* MnFe3Co3 (Fmm2), -1.2% uniaxial strain along [010]: HSE06 DOS within ~0.2 eV of E_F 0.272 states/eV per atom, electron spin polarization in an energy window around E_F -15.66 %, largest atomic spin magnetic moment 3.783 Bohr magnetons
* Mg₂Ni₃Si Laves phase: HSE06 DOS within ~0.2 eV of E_F 0.243 states/eV per atom
* coesite (silica) (No. 15), -0.8% uniaxial strain along [001]: PBEsol hole effective mass m_h* harmonically averaged over directions 3.430 m_0, energy relative to the unstrained structure 0.352 meV/atom, longitudinal stress in uniaxial tension (+) or compression (−) -0.916 GPa
* Sc₂GeSe (No. 47): r2SCAN calculated bandgap energy 0.0 eV
* Ni₂TeSe₃ (No. 166): MGGAC DOS within ~0.4 eV of E_F 0.440 states/eV per atom
* BaPbSn₂O₆ (No. 25), -3% biaxial strain in the (010) plane: r2SCAN hole effective mass m_h* harmonically averaged over directions 1.377 m_0, energy relative to the unstrained structure 28.73 meV/atom, mean in-plane stress (negative in compression) -11.23 GPa
* Fe₇Al (No. 139), +2.4% biaxial strain in the (001) plane: PBEsol energy relative to the unstrained structure 7.103 meV/atom, mean in-plane stress (negative in compression) 3.784 GPa
* Ca3In3Sn2VO14 (P321): PBEsol (remark: doubtful: two programs disagree under PBEsol) median photon energy of the optical transitions 5.896 eV
* Ga2Al3P5 (Cm), -1.5% uniaxial strain along [100]: HSE06 calculated E_g (direct) 2.875 eV, median photon energy of the optical transitions 5.561 eV
* MnPtSi₂ (No. 4), no spin: PBEsol cell length a 4.566 Å, lattice constant b 4.543 Å, lattice parameter c 4.976 Å, density 9.853 g/cc, mean distance to the closest neighbouring atom 2.331 Å
* ScTaS₄ (No. 10), +2.4% biaxial strain in the (100) plane: HISS+SOC calculated bandgap energy 1.3 eV
* OsO₂F₄ (No. 169), +1.5% biaxial strain in the (0001) plane: DD-RSH-CAM calculated E_g (direct) 6.162 eV
* α-dipotassium ditelluride, at 0.5 GPa: HSE06 (remark: doubtful: differences from other cells or methods may come from unequal k-meshes, smearings or other settings) calculated bandgap energy 0.9 eV
* BaGe₃O₄ (No. 190): WC formation energy from the elements -1.8 eV per atom
* TiSiO₄ (titanium orthosilicate) (No. 88): PBEsol cell volume per atom 9 Å³ per atom
* MnAl (manganese aluminum) (No. 123), -0.75% uniaxial strain along [001]: PBEsol net magnetic moment μ 1.1 μ_B/atom